Calculated properties

| Compound | Symmetry | System | Method | Remark | Result |
|---|---|---|---|---|---|
| tungstenite (tungsten disulphide) | P63/mmc | H in an interstitial position (H_i), 2H polytype, at the measured lattice, charge +1, D3h symmetry, local vibrational mode: the 2nd highest of 3 | r²SCAN | - | mode frequency (harmonic) 744 1/cm; harmonic wavenumber with deuterium substituted for the hydrogen atom of the defect 542 1/cm |
| sapphire (aluminum oxide) | - | C at the Al position (C_Al), charge -1, C3 symmetry, local vibrational mode: the only one found about its light atoms | RPBE at r2SCAN's lattice | its lab check passed, but had no case like this; further local modes may be missing | mode frequency (harmonic) 948 1/cm |
| bare Ru(0001) surface | - | band of the N-H stretch of NH bonded to C and Ru (one mode per cell) at the reacting site after the step aniline → NHPh* + H* (aniline dissociates at a bond to H), 1.0 nm² cell | rev-vdW-DF2 | such values missed their lab check in r2SCAN+rVV10; the product may have lower forms | harmonic normal-mode frequency 3293 1/cm |
| (10-10) surface of AlN with one NH2 group bonded to each outermost aluminum and one hydrogen atom to each outermost nitrogen | - | band of the antisymmetric N-H stretch of NH2 bonded to Al (one mode per cell) at the reacting site after the step N-H* + Hf(NEtMe)4 → N-Hf(NEtMe)3* + HNEtMe, 0.9 nm² cell | r2SCAN+rVV10 | noisy force constants; the product may have lower forms | harmonic normal-mode frequency 3578 1/cm; anharmonic wavenumber estimated from a Morse potential 3419 1/cm; harmonic vibrational frequency upon H-to-D isotopic substitution 2632 1/cm |
| otherwise H-terminated Si(110) | - | band of the bend of SiH bonded to three Si (mixed with the rock of BH2 bonded to Si; 7 modes per cell) at the reacting site after the step BH3(g) → BH2* + H* (at two bonded surface atoms (bare Si and bare Si)), 1.3 nm² cell | GGA-PBEsol | the product may have lower forms | ω_harm (intensity-weighted mean) 596 1/cm |
| β-Si3N4(0001) (NH2: 6.0 nm⁻², NH: 6.0 nm⁻²) | - | band of the N-H stretch of hydrogen-bonded NH2 bonded to two Si (2 modes per cell) at the reacting site after the step N-MoF5* + N2H4 → N-MoF4(NHNH2)* + HF (earlier: MoF6 binds at N-H and loses F as HF; one surface proton had also moved), 1.5 nm² cell | GGA-PBEsol | such values missed their lab check in r2SCAN+rVV10; the product may have lower forms | ω_harm (intensity-weighted mean) 2795 1/cm |
| gaseous Hf(OH)⁺ | - | singlet, cation of: hydroxohafnium | ωB97X-D3(BJ) | - | harmonic frequency 1 of 4 (lowest to highest) 443 1/cm; harmonic frequency 2 of 4 (lowest to highest) 455 1/cm; harmonic frequency 3 of 4 (lowest to highest) 843 1/cm; harmonic frequency 4 of 4 (lowest to highest) 3871 1/cm |
| α-cristobalite SiO2(101) with 4.9 single silanols per nm² | - | band of the O-H stretch of weakly hydrogen-bonded OH bonded to Si (one mode per cell) at the reacting site after the step O-HfCl3* + N2H4 → O-HfCl2(NHNH2)* + HCl (earlier: HfCl4 binds at O-H and loses Cl as HCl), 1.6 nm² cell | GGA-PBEsol | such values missed their lab check in r2SCAN+rVV10; the product may have lower forms | harmonic normal-mode frequency 3581 1/cm |
| gaseous PO2F | - | name: fluorodioxophosphorus | ωB97X-D3(BJ) | - | harmonic frequency 1 of 6 (lowest to highest) 436 1/cm; harmonic frequency 2 of 6 (lowest to highest) 446 1/cm; harmonic frequency 3 of 6 (lowest to highest) 448 1/cm; harmonic frequency 4 of 6 (lowest to highest) 914 1/cm; harmonic frequency 5 of 6 (lowest to highest) 1228 1/cm; harmonic frequency 6 of 6 (lowest to highest) 1514 1/cm |
| gaseous CrCl2⁺ | - | quartet, cation of: chromium dichloride | ωB97X-D3(BJ) | - | harmonic frequency 1 of 3 (lowest to highest) 94 1/cm; harmonic frequency 2 of 3 (lowest to highest) 464 1/cm; harmonic frequency 3 of 3 (lowest to highest) 581 1/cm |
| baddeleyite (zirconium dioxide) | - | N-H pair (N_O–H_i), charge 0, at a 3-fold site of O, C1 symmetry, local vibrational mode: the 2nd highest of 2, a bend or wag of H across its bond to N | PBEsol at r2SCAN's lattice | - | mode frequency (harmonic) 832 1/cm |
| Ge(100)-(2×1), with one OH and one H on each dimer, and every OH on the same side of the row | - | band of the Ge-O stretch of OH bonded to Ge and Hf (one mode per cell) at the reacting site after the step O-H* + HfCl4 → O-HfCl3* + HCl, 1.3 nm² cell | GGA-PBEsol | the product may have lower forms | harmonic normal-mode frequency 502 1/cm |